Computed values

substitutional titanium on the tungsten sublattice of an unsupported 2H-WS$_2$ monolayer at 2% tensile biaxial strain by r²SCAN+rVV10 (remark: such values missed their lab check) -> transition level above valence band (+1/0) -0.39 eV, transition level below conduction band (+1/0) 1.86 eV, transition level relative to the vacuum level (+1/0) -6.21 eV, transition level above valence band (0/-1) 0.64 eV, transition level below conduction band (0/-1) 0.83 eV, transition level relative to the vacuum level (0/-1) -5.18 eV
Si$_{0.5}$Ge$_{0.5}$(100)-(2×1) precovered with 1 ML H (one per dimer atom), after adsorptive uptake of 6.5 O/nm², removal of one surface atom as Ge(g), 1.23 nm^2 surface supercell by rev-vdW-DF2//r²SCAN+rVV10 (remark: not checked against measurements; a rebuilt layer, which a real surface needn't reach; an upper bound; one random arrangement of the alloy) -> removal energy (at the easiest site found, with any ligands taken from the surface) 5.42 eV
the reaction NH3* → NH2* + H* on Ru(0001) precovered with 1.3 hfac per nm², 1.59 nm² cell, hfac: hexafluoroacetylacetonate by rev-vdW-DF2 (remark: this method missed its lab check on clean surfaces' barriers; the clean surface's cell may differ in width) -> energy of the transition state less that on the clean surface, both relative to the gas -0.12 eV
rutile germanium dioxide in #136, B in an interstitial position (B$_\text{i}$), charge state +3, free-carrier scattering neglected, directionally averaged by PBEsol (partly with r²SCAN force constants) + T-matrix and Boltzmann transport (remark: the same calculation in r2SCAN missed its lab check on dopants that give free carriers; the defect's scattering is probably a little low) -> lattice thermal conductivity at 300 K (1e17 defects/cm³) 44.9 W/(m K), lattice thermal conductivity at 300 K (1e18 defects/cm³) 44.7 W/(m K), lattice thermal conductivity at 300 K (1e19 defects/cm³) 43.0 W/(m K), lattice thermal conductivity at 300 K (1e20 defects/cm³) 32.6 W/(m K), lattice thermal conductivity at 300 K (1e21 defects/cm³) 14.9 W/(m K)